| Compound | Symmetry | Case | Theory | Remark | Hf 4f core-level binding energy shift from the defect-free crystal [eV] | Hf 4f BE shift due to initial-state effects, relative to the perfect lattice [eV] | Screening contribution to the Hf 4f binding-energy shift with respect to the pristine crystal [eV] |
|---|---|---|---|---|---|---|---|
| monoclinic HfO2 | P21/c | La on Hf's site, charge -1, atom: Hf with 7 O at 2.04 to 2.26 Å, 3.4 Å from the defect | r²SCAN ΔSCF | such values missed their lab check, which had only other elements; the frozen core may make Hf's shifts 10 to 20% too large | -0.35 | -0.32 | -0.03 |